Calculated properties

C vacancy near the SiO2/4H-SiC(1-100) interface, 3.8 Å into the 4H-SiC from interface 2, at a site bonded to 4 Si, Fermi level at the VBM of 4H-SiC, against graphite / HISS (remark: one site in one model; not checked against measurements) / formation energy (charge +2) 1.47 eV / formation energy (charge +1) 3.22 eV / formation energy (charge 0) 5.14 eV / formation energy (charge -1) 8.21 eV / formation energy (charge -2) 11.34 eV
Al(CH3)3 adsorbed on an aluminum-terminated Al3Ta(110) slab precovered with 7.2 bromine atoms per nm², 1.4 nm² surface supercell / rev-vdW-DF2 (remark: this method missed its lab check on clean surfaces; the surface itself rearranges; the layer rearranges into a lower form than its reference; the layer has a lower arrangement that the search missed; may include a further rebuilding of the surface) / adsorption energy (negative if bound) -0.57 eV
amorphous In-Ga-Zn-O (In:Ga:Zn = 4:1:1), Ga atom (with a share of the trapped electrons; neighbours O at 1.91, 1.92 and 1.95 Å; nearest metal In at 2.82 Å; 2.52 Å from the defect) at an O vacancy holding one H (charge -1; as H on metal; the missing O was bonded to 2 In, 1 Ga and 1 Zn; nearest metals Zn at 2.0 Å, In at 2.2 Å, In at 2.3 Å, Ga at 2.5 Å and Ga at 3.3 Å) / LAK on r2SCAN geometries (remark: such values missed their lab check; a learned potential made the glass; it may ionize in a larger cell; metals trap two of the electrons, and in HSE06 such forms are almost never as stable as charge +1; the sign means little, as η is near 1) / quadrupole coupling C_Q of ⁷¹Ga 14.1 MHz / field-gradient asymmetry η 0.92
clean (-111)-oriented slab of monoclinic ZrO2, reaction Zr(acnac)2* + Hacnac(g) → Zr(acnac)3* + H* (on O) (acnac = 4-iminopent-2-en-2-olate) at a top Zr atom (originally bonded to 6 O), surface unit cell of 1.33 nm² / r2SCAN+rVV10 (remark: not checked against measurements; a state may be metastable; crowded by its periodic images; the last uptake includes an O atom's return to its site) / reaction energy of the ligand's uptake -0.82 eV
tetragonal Ti2N in P42/mnm, #136, Cr solute, chemical potentials bounded by the elemental phases or spontaneous vacancy formation, competing compounds not considered / optB86b-vdW on r2SCAN geometries (remark: not checked against measurements; this route is in doubt) / equilibrium activation energy of diffusion as an interstitial, from its most stable site (Ti-rich) 2.96 eV / equilibrium activation energy of diffusion as an interstitial, from its most stable site (N-rich) 5.14 eV
atomic iodine adsorbed on the Si-terminated (10-12) surface of NbSi2 with 7.8 preadsorbed CH3O per nm², 1.53 nm² surface supercell / rev-vdW-DF2 (remark: the surface itself rearranges) / shortest bond from adsorbate I to surface Si 2.95 Å / shortest bond from adsorbate I to surface Nb 2.99 Å
ZrN (100) surface, bare before adsorption, with 1.2 × 10¹⁴ Cl atoms/cm² adsorbed, reaction Cl(g) → Cl(surface), surface unit cell of 0.84 nm² / rev-vdW-DF2//r2SCAN+rVV10 (remark: not checked against measurements) / mean reaction energy (from zero up to this coverage) -4.57 eV
Mo(NH3)P* → MoP* + NH3* on the Mo/N-terminated β-Mo2N(001) surface / RPBE//rev-vdW-DF2 (remark: this method puts whole depositions too far uphill; the program warned about an electronic state) / reaction energy (each species adsorbed separately) 0.34 eV
Sn_3 on O-terminated TiN(111), O filling every site of the next N layer, most stable cluster geometry obtained, surface reaction not included / RPBE (remark: the same calculation in r2SCAN+rVV10 missed its lab check; an idealized termination) / binding energy per atom against isolated adatoms (positive if bound) -0.32 eV / binding energy per atom against free atoms (positive if bound) 2.04 eV
gaseous GaCl2(PH3), name: dichloro(phosphine)gallium / binary-encounter-Bethe (BEB) theory on G0W0 levels//ωB97X-D3(BJ) (remark: not checked against measurements) / total electron-impact ionization cross section at 10 eV 0.257 Å² / total electron-impact ionization cross section at 12 eV 0.920 Å² / total electron-impact ionization cross section at 15 eV 3.12 Å² / total electron-impact ionization cross section at 20 eV 6.88 Å² / total electron-impact ionization cross section at 30 eV 11.5 Å² / total electron-impact ionization cross section at 50 eV 14.8 Å²
SiH2I2* dissociation to SiH2I* + I* on the (111) face of Si-terminated CoSi2 carrying 3.6 CO per nm², 1.12 nm² surface supercell / harmonic transition-state theory on optB88-vdW//rev-vdW-DF2 (remark: the same calculation in rev-vdW-DF2 missed its lab check on clean surfaces' barriers) / log10 of the forward rate constant in s⁻¹ (200 °C) 7.3 / log10 of the forward rate constant in s⁻¹ (300 °C) 8.1 / log10 of the forward rate constant in s⁻¹ (400 °C) 8.7 / log10 of the backward rate constant in s⁻¹ (300 °C, per site at unit coverages) 3.8
P42/mnm SnO2 with [I_O] = 1.7×10²¹ cm⁻³ (3.12% of O sites), periodic array of neutral dopants, undoped r2SCAN lattice, site symmetry m, no SOC / HSE06 on r2SCAN geometries (remark: not checked against measurements; the host is distorted throughout the cell; another form is close in energy, and other methods may prefer it) / band velocity relative to the undoped band's (corrected for the array's band folding, at the Fermi surface) 0.96 / spectral weight kept by the unfolded band (at the Fermi surface) 89 % / share of the band on I (at the Fermi surface) 3.2 % / share of the band on the replaced atom before doping (at the Fermi surface) 1.5 %
step MoF6* + Si* -> MoF5* + SiF* over Mo/Si-terminated tetragonal-phase MoSi2(110) / optB88-vdW//rev-vdW-DF2 (remark: this method puts whole depositions too far uphill) / reaction energy (each species adsorbed separately) -1.77 eV
the reaction CH3CH2I* → C2H5* + I* on Ru(0001) precovered with 2.9 CH2CHCH2 per nm², 1.02 nm² cell / rev-vdW-DF2 (remark: this method missed its lab check on clean surfaces' barriers; the program warned about an electronic state; any barrier to entering the layer is left out) / energy of the transition state relative to the gas-phase reactant -0.93 eV
Si-C bond scission of Si(OH)3-CH2F by water in aqueous solution (cluster model of an as-made or plasma-exposed low-k film), pure water, 3 explicit water molecules added, via the associative pathway / r2SCAN-D4/SMD//B3LYP-D4 (remark: this method missed its lab check) / Gibbs energy of the reactant complex relative to the separated reactants (25 °C) 4.2 kJ/mol / Gibbs energy of the intermediate relative to the separated reactants (adduct, 25 °C) 71.2 kJ/mol / Gibbs energy of the second transition state relative to the separated reactants (Si-C breaks and 2 H transfers, 25 °C) 164.0 kJ/mol / Gibbs energy of the product complex relative to the separated reactants (25 °C) -102.5 kJ/mol
cubic TaN in Fm-3m, #225, (111) cleavage, cleavage between adjacent Ta and N planes spaced 1.27 Å apart / RPBE on rescaled r2SCAN geometries (remark: not checked against measurements; in r2SCAN the structure is unstable, or nearly so, even before it's strained) / peak traction (in rigid separation, estimated at r2SCAN's peak opening) 37.0 GPa
CH2OH on Cp-precovered Ir(211) (1.6 Cp/nm²), 1.82 nm² surface supercell / RPBE//rev-vdW-DF2 (remark: the same calculation in rev-vdW-DF2 missed its lab check on clean surfaces; an adsorbed state may be short-lived; the clean surface's cell may differ in width) / change in adsorption energy from the clean surface (positive if weaker) 0.21 eV
monolayer of MoS2, then modified (added F: 2.9 per nm²), recoil ejection of S2MoF3 from the surface, kick along the outward normal to the group S2MoF3 as a whole, which has 2 S-Mo bonds to the surface and whose S lies 3.93 Å below the highest atom, 1.40 nm² cell at 0 K, one trajectory after a recoil of 4.113 eV / r2SCAN molecular dynamics / greatest force pulling the S2MoF3 back 2.28 eV/Å / rise of the S2MoF3 at the greatest force 0.980 Å / angle of its flight from the normal (as the S2MoF3 comes clear) 13 degrees / kinetic energy of its lateral motion (as the S2MoF3 comes clear) 0.03 eV / kinetic energy of its rotation and vibration (as the S2MoF3 comes clear) 0.29 eV / kinetic energy of the slab (as the S2MoF3 comes clear) 0.58 eV
amorphous In-Ga-Zn-O (In:Ga:Zn = 2:1:3), H atom (neighbours Zn at 1.62 Å (which has 3 O), In at 1.84 Å (4 O); nearest O at 2.44 and 2.70 Å) at an O vacancy with one H 2.9 Å away (charge 0; as H on metal; the missing O was bonded to 3 In; the metals nearest to the vacant site are In at 2.1 Å, In at 2.5 Å, In at 2.6 Å, Ga at 2.7 Å and Ga at 3.1 Å) / HSE06 on r2SCAN geometries (remark: not checked against measurements; a learned potential made the glass; the structure isn't a minimum in HSE06; it may ionize in a larger cell; this form is never the stable one in HSE06) / isotropic ¹H hyperfine coupling 26.8 MHz / principal ¹H hyperfine value (smallest in size) 24.8 MHz / principal ¹H hyperfine value (middle in size) 25.0 MHz / principal ¹H hyperfine value (largest in size) 30.5 MHz
Al(C2H5)3Cl/NiAl(100) (Al-terminated) / RPBE//rev-vdW-DF2 (remark: the same calculation in rev-vdW-DF2 missed its lab check) / formation energy (against Al(s), CH4(g), HCl(g) and H2(g)) 3.02 eV
LiF(100), ligand transfer F* + NbCl5 → Cl* + NbFCl4, which hands Cl to a top Li atom (originally bonded to 5 F), surface unit cell of 1.18 nm² / transition-state theory on HSE06-D3(BJ)//r2SCAN+rVV10 (remark: r2SCAN+rVV10 missed its lab check on barriers; a higher saddle may lie on the way; a lower path may exist; the products lie above the transition state) / log10 of the rate constant of crossing the barrier in s⁻¹ (from the adsorbed state, 150 °C) 2.6 / log10 of the rate constant of crossing the barrier in s⁻¹ (from the adsorbed state, 250 °C) 4.6 / log10 of the rate constant of crossing the barrier in s⁻¹ (from the adsorbed state, 350 °C) 5.9
Ca2Pt2Cd in Immm / r2SCAN with spin–orbit coupling + Boltzmann transport (remark: the same calculation in r2SCAN missed its lab check) / electron mean free path at 295 K, as ρλ over the phonon-limited resistivity (along a) 12.9 nm / electron mean free path at 295 K, as ρλ over the phonon-limited resistivity (along b) 11.8 nm / electron mean free path at 295 K, as ρλ over the phonon-limited resistivity (along c) 15.4 nm / current-weighted electron mean free path at 295 K (along a) 13.9 nm / current-weighted electron mean free path at 295 K (along b) 12.9 nm / current-weighted electron mean free path at 295 K (along c) 16.7 nm
reaction Al(CH3)3* → Al(CH3)2* + CH3* on Al-terminated RuAl(100) precovered with 1.9 tmm per nm², 1.07 nm² cell, tmm: trimethylenemethane / harmonic transition-state theory on r2SCAN+rVV10//rev-vdW-DF2 (remark: the same calculation in rev-vdW-DF2 missed its lab check on clean surfaces' barriers) / log10 of the backward rate constant in s⁻¹ (300 °C, per site at unit coverages) 5.6
Br adsorbed on clean Rh(100), coverage 0.9 nm⁻², surface unit cell of 1.15 nm² / r2SCAN+rVV10 (remark: its electronic state is in doubt) / mean Bader charge before the modification (surface Rh bonded to 1 Br of the added atoms) -0.04 e / mean Bader charge after the modification (surface Rh bonded to 1 Br of the added atoms) 0.03 e / mean length of the intact back bonds to Rh before the modification (surface Rh bonded to 1 Br of the added atoms) 2.650 Å / mean length of the intact back bonds to Rh after the modification (surface Rh bonded to 1 Br of the added atoms) 2.674 Å
formation of AlI2* and I* from AlI3* on the Al/Sc-terminated Al3Sc(111) slab with Br preadsorbed at an areal density of 7.7 nm⁻², 1.16 nm² surface supercell / RPBE//rev-vdW-DF2 (remark: the reactant is unbound in this method, so this means little) / activation barrier from the adsorbed reactant 1.56 eV
Si2=N• dangling bond near the Si3N4/Si(001) interface, 0.0 Å into the Si from interface 2, total charge -1, reaction: N-H + H in a bond of the channel → bare N + H2 / DFT (r2SCAN) (remark: one path at one site in one model; the bonds that change differ from those named; the end is hardly a minimum; not checked against measurements) / reverse barrier 0.00 eV / reaction energy (final less initial state) 1.19 eV
gas-phase ion-pair formation e⁻ + NbO(OH)(OiPr)2 → NbO(OiPr)2⁺ + OH⁻ + e⁻ / PBE0-D3(BJ)//ωB97X-D3(BJ) (remark: not checked against measurements) / thermochemical threshold energy at 0 K 10.25 eV
hexagonal Ti5Si3 in P63/mcm, #193, Mn5Si3-type phase, stretched in the [10-10] direction under uniaxial stress conditions / RPBE (remark: the same calculation in r2SCAN missed its lab check; in r2SCAN an instability sets in before the peak) / ideal tensile strength (first peak of the true stress) 27.5 GPa
hexagonal La2O3 in P-3m1, C on O's site, net spin 2 μB at charge 0 and 1 μB at charge -1 / DD-r2SCAN (remark: such barriers missed their lab check, and real ones can be far lower) / classical capture barrier from the configuration-coordinate curves (electron capture at charge 0) 0.96 eV / Marcus capture barrier (electron capture at charge 0) 0.97 eV
amorphous gallium-zinc oxide (2:1 Ga:Zn), Ga atom (bonded to 4 O; 2.95 Å from the defect) at an O vacancy holding one H (charge -1; as H on metal; the missing O was bonded to 2 Ga and 1 Zn; nearest metals Ga at 1.4 Å, Zn at 1.8 Å, Ga at 2.2 Å, Ga at 3.1 Å and Ga at 3.2 Å) / LAK on r2SCAN geometries (remark: such values missed their lab check; a learned potential made the glass; metals trap two of the electrons) / quadrupole coupling C_Q of ⁷¹Ga 20.6 MHz
polar Pca2₁ phase of Hf0.5Zr0.5O2 with 6.25 cat.% Al and 6.25 cat.% Ta, (001) layer strained biaxially by 0%, random alloy modelled by a single Hf14Zr14Al2Ta2O64 SQS, no domain walls, long axis as 1 and polarization direction as 3, fluorite taken as the nonpolar reference / DFT (PBEsol) (remark: not checked against measurements) / piezoelectric constant d33,f of a clamped film (along its normal) -4.17 pm/V
vitreous GeSe, reaction Ge-Ge + NH3 → Ge-NH2 + H-Ge of one molecule with one Ge-Ge bond, averaged over 3 representative bonds / rev-vdW-DF2 on r2SCAN+rVV10 geometries (remark: the same calculation in r2SCAN+rVV10 missed its lab check on reaction energies; a learned potential made the glass; many such bonds gave no path; at some sites the attacked bond doesn't fully break; at some sites it includes a lasting rearrangement of the glass) / reaction energy (from the free gas and the empty glass, negative if favourable) 1.83 eV